Simulation summary

rev-vdW-DF2 gives Co/Si-terminated CoSi(100) with adsorbed CH4 a change in zero-point energy upon adsorption of 0.02 eV, a Bader charge on the adsorbate (net) of 0.00 e, a ΔΦ (after minus before adsorption) at one adsorbate per 1.17 nm² of -0.26 eV and a highest harmonic wavenumber of the adsorbate of 3081 cm⁻¹.
r²SCAN predicts that an O atom (bonded to 2 In and 1 Zn; 2.34 Å from the defect) at interstitial H (charge +1; as a hydroxyl; nearest metals Zn at 2.4 Å, Ga at 2.5 Å, In at 2.7 Å, Zn at 2.8 Å and Ga at 3.1 Å) in amorphous In-Ga-Zn-O (In:Ga:Zn = 2:1:1) (remark: such values missed their lab check; a learned potential made the glass) has a ¹⁷O quadrupolar coupling constant C_Q of 2.72 MHz and a quadrupolar asymmetry parameter ηQ of 0.22.
GGA-PBEsol gives In on Si's site in α-MoSi2 (I4/mmm) (remark: not checked against measurements) a ΔEf at a hydrostatic volume change ΔV/V0 = -1.5% of 179 meV, a ΔEf at a hydrostatic volume change ΔV/V0 = +1.5% of -173 meV, a change in defect formation energy at -2% biaxial strain in the (001) plane of 250 meV, a change in defect formation energy at +2% biaxial strain in the (001) plane of -218 meV, a ΔE^f (σ ∥ [100], ε = -1%) of 40 meV and a ΔE^f (σ ∥ [100], ε = +1%) of -46 meV.
r²SCAN+rVV10 on r²SCAN geometries gives interstitial Cu in amorphous Hf2Si2O5N2 (EF at midgap) (remark: not checked against measurements; a learned potential made the glass) a preferred charge state of 1 e.
HSE06//r²SCAN+rVV10 gives the reaction O(surface) + 2 HF(g) → 2 F(surface) + H2O(g) on fluorinated monoclinic-phase HfO2(-111) in a rearranged configuration carrying F, with O atoms replaced at an areal density of 3.1 nm⁻², each by 2 F (periodic surface cell, 1.31 nm² in area) (remark: not checked against measurements; a rebuilt layer, which a real surface needn't reach) an integral reaction energy at this coverage, averaged from zero coverage of -1.22 eV and an avg. reaction energy, initial coverage 2.3 nm⁻², final coverage as stated of -1.01 eV.
HSE gives germanium-doped ZrO2, monoclinic P21/c polymorph, 9.38% cation-site doping (cell and ions relaxed to zero stress, single Zr29Ge3O64 SQS cell) (remark: not checked against measurements) a mean optical dielectric constant of 4.46.
PBE0-D3(BJ)/SMD//B3LYP-D4 gives the aqueous cleavage of the Si-Si bond of Si(OH)3-SiH3 (a cluster model of silicon) by water (helped by F⁻) (3 further explicit waters, etchant at 1 mol/L, an alternative to the lowest path found, associative path) (remark: this method missed its lab check) a Gibbs energy of activation at 25 °C taken as the largest increase from the reactants or any preceding minimum of 77.5 kJ/mol.
HSE gives Co migration by the interstitial mechanism in HfZrO4 (Pc) (an ordered alloy, path: the lowest for long-range travel along one line, charge +3) (remark: a change of spin could lower the barrier; not checked against measurements) an Em of 3.17 eV.
ωB97X-D3(BJ) gives gaseous ZnMe2 (name: dimethylzinc) a zero-point energy of 1.925 eV.
G₀W₀@r²SCAN + r²SCAN relaxation energies predicts that germanium replacing aluminum in α-Al2O3 (R-3c) (remark: the host's gap may be too narrow; not converged with the cell's size; not checked against measurements) has a transition level ε(+1/-1) measured from the VBM of 6.39 eV.
r²SCAN+rVV10 predicts that a single Cu adatom on Cu(100) with Mn in a quarter of its top layer (remark: not checked against measurements; the added element's arrangement is assumed) has an Ed (hopping, easiest direction) of 0.629 eV and an energy barrier for the exchange mechanism with a surface atom of 0.955 eV.
a collision-limit estimate on ωB97M-V//PBE0-D3(BJ) predicts that the gas-phase reaction GaMe2(OH) → GaMe2 + OH (remark: not checked against measurements) has an upper bound on log10(k∞/s⁻¹) at 200 °C of -32.3, an upper bound on log10(k∞/s⁻¹) at 300 °C of -23.6 and an upper bound on log10(k∞/s⁻¹) at 400 °C of -17.5.
HSE06 on r²SCAN+rVV10 geometries predicts that non-polar orthorhombic (Pbcn) Hf0.5Zr0.5O2 with Mo on 12.5% of the cation sites and compensating vacancies on 6.25% of the cation sites (stress-free, one quasi-random Zr14Hf12Mo4O64 cell) (remark: not checked against measurements) has a relative energy with respect to the ferroelectric Pca2_1 phase of -16.9 meV per formula unit.
PBEsol ΔSCF on r²SCAN+rVV10 geometries gives an O atom (in MoO2; bonded to Mo, and to Ti of the surface; one of 2 alike) of the adsorbed product of the step MoO2Cl* → MoO2* + Cl* (earlier: MoO2Cl2 dissociates at its bond to Cl) on bare TiN (100) substrate (adsorption density 0.86 nm⁻²) (remark: not checked against measurements; the product may have lower forms) a chemical shift of the oxygen 1s binding energy relative to oxygen bonded to molybdenum in MoO2Cl2 vapour, corrected by adding the work function of the adsorbate-free surface of -5.69 eV.
r²SCAN predicts that charge-compensated Y/Gd co-doped polar orthorhombic Hf0.5Zr0.5O2 (Pca2_1) with Y on 6.25% and Gd on 6.25% of cation sites and vacancies on 3.12% of O sites (0 GPa, one Hf14Zr14Y2Gd2O62 quasirandom supercell, spatially uniform +P to −P switching, cross-plane oxygen motion through Pbcm) (remark: not checked against measurements) has an activation barrier for ferroelectric switching of 175.0 meV per formula unit, an energy of the polarization-reversed state with respect to the starting state, for a fixed dopant arrangement of 23.4 meV per formula unit and a half the switched polarization along c of 70.4 μC/cm².
scalar-relativistic r²SCAN predicts that a two-atom system of uncharged Be and Sn in free space (lowest electronic state obtained, classical binary collision, repulsive part of the potential only, beryllium on tin at rest, incident energy in the lab frame) (remark: not checked against measurements) has a Sn at 108 eV of 35.0 eV Å², a Sn at 323 eV of 57.3 eV Å², a Sn at 1076 eV of 83.5 eV Å² and a Sn at 3228 eV of 104 eV Å².
rev-vdW-DF2 with spin-orbit coupling predicts that a 5-layer stack of WS2 in AbA BcB AbA BaB CbC stacking (sites lettered from the bottom, anions in capitals) (remark: not checked against measurements) has an atom-averaged electrostatic potential of layer 2 minus that of layer 1 (counting from the bottom) of -50.8 mV, an atom-averaged electrostatic potential of layer 3 minus that of layer 2 (counting from the bottom) of 59.1 mV, an atom-averaged electrostatic potential of layer 4 minus that of layer 3 (counting from the bottom) of 0.7 mV and an atom-averaged electrostatic potential of layer 5 minus that of layer 4 (counting from the bottom) of 51.9 mV.
ωB97X-D3(BJ) gives gaseous guan (name: the neutral radical of the N,N'-diisopropyl-2-dimethylamidoguanidinato ligand) a minimum C-H bond length of 1.097 Å, a maximum C–H bond length of 1.106 Å, a length of the shortest C-C bond of 1.528 Å, a max. bond length d(C-C) of 1.533 Å, a minimum C-N bond length of 1.323 Å and a maximum C–N bond length of 1.460 Å.
B3LYP-D4/C-PCM predicts that the third intermediate in the aqueous cleavage of the Si-O bond of SiF3-OSi(OH)F2 (a cluster model of SiO2) by HF (3 further explicit waters, etchant at 1 mol/L, associative path; at this point: adduct) has an interatomic distance r(Si-O) for the bond to the departing group of 1.934 Å.
r²SCAN+rVV10//rev-vdW-DF2 predicts that the Zn(C2H5)2 adsorbate on Ir(111) (remark: the same calculation in rev-vdW-DF2 missed its lab check; some starts fell apart, so it may be short-lived) has an E_ads (negative if bound) of -2.52 eV and an E_form (ref. Zn(s), CH4(g), H2(g)) of 1.70 eV.
transition-state theory on ωB97M-V//r²SCAN+rVV10 predicts that (dimethylamino)trimethylsilane adsorbed on hexagonal La2O3(0001) surface with a hydroxyl density of 10.0 OH/nm² (1.20 nm² of surface per supercell) (remark: not checked against measurements; the slab has a lower form; the surface has many forms, and lower ones may exist) has an Arrhenius desorption activation energy of the intact molecule at 250 °C of 0.68 eV, a common logarithm of k_des in s⁻¹ for the molecularly adsorbed species leaving intact at 150 °C of 9.9, a common logarithm of k_des in s⁻¹ for the molecularly adsorbed species leaving intact at 250 °C of 11.5 and a common logarithm of k_des in s⁻¹ for the molecularly adsorbed species leaving intact at 350 °C of 12.5.
r²SCAN + T-matrix and Boltzmann transport gives strontium replacing indium in bixbyite In2O3 (Ia-3) (1 × 10²⁰ cm⁻³ defects in the -1 charge state on S6 indium sites, excluding phonon scattering by free carriers) (remark: this method missed its lab check on dopants that give free carriers; the defect's scattering is probably a little low) an average phonon-defect scattering rate at 0.5 THz due to force-constant changes only of 0.011 ns⁻¹, an average phonon-defect scattering rate at 1 THz due to force-constant changes only of 0.20 ns⁻¹, an average phonon-defect scattering rate at 1.5 THz due to force-constant changes only of 13 ns⁻¹, an average phonon-defect scattering rate at 2 THz due to force-constant changes only of 28 ns⁻¹, an average phonon-defect scattering rate at 3 THz due to force-constant changes only of 39 ns⁻¹ and an average phonon-defect scattering rate at 4 THz due to force-constant changes only of 32 ns⁻¹.
r²SCAN predicts that niobium replacing silicon in quartz (SiO2) (P3221) (M_tot = 2 μ_B at q = -1, M_tot = 1 μ_B at q = -2) (remark: a lower electronic state was found; such values missed their lab check) has an E(q = -1, Req of q = -2) − E(q = -1, Req of q = -1) of 3.27 eV.
HSE06+rVV10 on r²SCAN+rVV10 geometries predicts that single Mg atom on freestanding 1T-SnS2 monolayer with one S vacancy in the top S layer (remark: the same calculation in r2SCAN+rVV10 missed its lab check) has a relative energy of the permeation transition state (reference: isolated atom) of -1.48 eV and a transition-state energy for passing through the sheet, relative to an adatom on the pristine sheet of 0.69 eV.